compound, space group, theory, remark, magnetic moment [μB per atom], observed
CrMoCl₆, Cm, r2SCAN, -, 0.4, -
Ba₆Cr₅SiO₁₆, R3, r2SCAN+U, the magnetic order is undecided, 0.0, -
Ho₂NiPt₇, Pm, r2SCAN, 4f moments left out, 0.0, -
Li₂TiV₂O₆, C2/m, r2SCAN+U, -, 0.0, -
Ce₃TlC, Pm3̄m, r2SCAN, -, 0.5, -
LuAlF₆, Cmmm, r2SCAN, -, 0.0, -
Cs₂LuScO₄, P3̄m1, r2SCAN, -, 0.0, -
La2NiTiO6, P21/c, r2SCAN+U, -, 0.0, -
perovskite MnVO₃, -, r2SCAN, -, 0.0, -
Ba₂BeWO₆, R3m, PBE0, -, 0.0, -
Fe₃Rh, Pm3̄n, PBE, -, 2.2, Fe0.75Rh0.25 (alloy): saturation moment per atom = 2.39 μB (0 K)
BaTe₂O₇, Imma, r2SCAN, -, 0.0, -
Swarts reagent, Cm, PBE+D3, -, 0.0, -
KZn₄TlSb₄, I222, r2SCAN, -, 0.0, -
Ru₂SnGe₂, P4̄c2, r2SCAN, -, 0.0, -
K₄MnN₃, P3̄1m, r2SCAN, -, 0.0, -
Ba₂MnIF₅, C2/m, r2SCAN, -, 0.0, -
nitryl chloride, P2₁2₁2₁, r2SCAN+D4, -, 0.0, -
VN3S2Cl2, P-1, r2SCAN+rVV10, -, 0.0, -
Sm₃Lu₃MoTe₂, Amm2, r2SCAN, 4f moments left out, 0.0, -
TiOsB, Cmcm, PBE, -, 0.0, -
holmium oxide hydroxide, Pmn2₁, r2SCAN+rVV10, 4f moments left out, 0.0, -
KCdP, P4/nmm, r2SCAN, -, 0.0, -
RbKMo₂F₆, I422, r2SCAN+U, -, 0.0, -
Sc₃AlO₆, Ia3̄, r2SCANh, -, 0.0, -
Cs₂FeF₆, I4/mmm, PBE, -, 0.4, -
Ru₂TeSe₃, R3̄, r2SCAN, -, 0.0, -
NaSrMnRuO6, P1, r2SCAN+U, -, 0.0, -
V₂OF₂, C2/c, r2SCAN+U+rVV10, -, 0.0, -
Sr₂Ga₂B₂O₅(BO₃)₂, C2, r2SCAN, -, 0.0, -
NdAgAs₂, P4/nmm, PBE, 4f moments left out, 0.0, -
RbVTcO₅, C2/c, r2SCAN+U, -, 0.0, -